DFT results

compound; space group; case; theory; result
BN; F-43m; C on N's site next to C on N's site, charge -1, spin 1/2, about C2v symmetry, nucleus: N with 4 B at 1.55 to 1.58 Å, 2.56 Å from the atom with the most spin, mean of 4 alike; DD-PBE0 on HSE06 geometries; "¹⁴N Fermi contact hyperfine constant 1.71 MHz; ¹⁴N anisotropic hyperfine constant b (A∥ = a + 2b) 0.76 MHz; quadrupolar coupling constant CQ for nitrogen-14 -0.23 MHz; N↑ − N↓ in the atom's Voronoi cell 0.011 electrons"
AlN (aluminum nitride); -; point defect W_Al, charge +2, spin 1/2, about Cs symmetry, nucleus: N with 1 W at 1.94 Å and 3 Al at 1.94 to 1.95 Å, 1.94 Å from the atom with the most spin; DD-PBE0 on HSE06 geometries; "¹⁴N Fermi contact hyperfine constant -1.50 MHz; ¹⁴N anisotropic hyperfine constant b (A∥ = a + 2b) 3.55 MHz; quadrupolar coupling constant CQ for nitrogen-14 -0.84 MHz; N↑ − N↓ in the atom's Voronoi cell 0.067 electrons"
GaN (gallium(III) nitride); -; point defect Ag_Ga, charge 0, spin 1, about Cs symmetry, nucleus: N with 3 Ga at 1.93 to 1.95 Å and 1 Ag at 2.18 Å, with the most spin, mean of 2 alike; HSE06; "¹⁴N Fermi contact hyperfine constant 15.0 MHz; ¹⁴N anisotropic hyperfine constant b (A∥ = a + 2b) 11.4 MHz; quadrupolar coupling constant CQ for nitrogen-14 2.77 MHz; asymmetry parameter of the electric-field-gradient (EFG) tensor 0.10; N↑ − N↓ in the atom's Voronoi cell 0.478 electrons; PAW-sphere s spin population of the atom 0.017 electrons"